the aqueous cleavage of the Si-H bond of SiH(SiH3)2-H (a cluster model of silicon) by OH⁻, 3 further explicit waters, etchant at 1 mol/L, an alternative to the lowest path found, associative path by r²SCAN-D4/SMD//B3LYP-D4 (remark: this method missed its lab check) → largest free energy barrier at 25 °C measured from the reactants or any preceding minimum 56.3 kJ mol⁻¹
H₂ adsorbed on the Al-terminated RuAl(100) surface by r²SCAN+rVV10//rev-vdW-DF2 (remark: the same calculation in rev-vdW-DF2 missed its lab check) → surface binding energy of the adsorbate, Eb (negative if bound) -0.04 eV
OH adsorbed on the (111) face of iridium with an existing adlayer of 1.9 EtCp/nm², supercell area of 1.61 nm² by optB88-vdW//rev-vdW-DF2 (remark: the same calculation in rev-vdW-DF2 missed its lab check on clean surfaces; the clean surface's cell may differ in width) → change in E_ads with respect to the pristine surface (positive = less strongly bound) -0.10 eV
one Cu adatom on Cu(100) with substitutional Al at x = 0.25 in the first atomic layer by transition-state theory on RPBE with r²SCAN+rVV10's prefactor (remark: not checked against measurements; the added element's arrangement is assumed) → single-path hopping rate in the most favourable direction at 25 °C 2400 s⁻¹, single-path hopping rate in the most favourable direction at 100 °C 170000 s⁻¹, single-path hopping rate in the most favourable direction at 250 °C 2.2e+07 s⁻¹, single-path hopping rate in the most favourable direction at 400 °C 3.2e+08 s⁻¹